MoBr4* → MoBr3* + Br* on Mo(110) precovered with 7.1 CH3/nm², A = 1.12 nm²; rev-vdW-DF2; Mo-Br separation at the saddle point for the dissociating bond: 3.04 Å; absolute value of the transition-state imaginary frequency, frozen slab: 48 1/cm; net adsorbate charge at the transition state from Bader analysis: -1.13 e; zero-point energy correction to the forward activation energy: -0.02 eV